LDA predicts that the (100) surface of AcHO2 (P21/m) (13.0 Å film) has an electron affinity of 1.88 eV.
PBEsol+D3(BJ) gives a sheet of At (astatine) (Cmce) (1L) an electron affinity of 5.08 eV.
LDA predicts that ordered Cd₀.₇₅Zn₀.₂₅S₀.₂₅Te₀.₇₅ (112̄0) (R3m) (slab thickness = 8.8 Å) has an electron affinity of 4.12 eV.
PBEsol predicts that BaO₆Sc₂Sr₂ (101) (I4/mmm) (slab thickness = 8.0 Å) has an electron affinity of 1.58 eV.